DFT results

Task: estimate the rev-vdW-DF2 result for ScGe2SbSe5 (space group P3m1).
Answer: volumetric mass density 5.407 g cm⁻³, average distance from each atom to its closest neighbor 2.745 Å, a 3.961 Å, c lattice constant 15.98 Å and d_avg (Se site to first-shell neighbours) 2.826 Å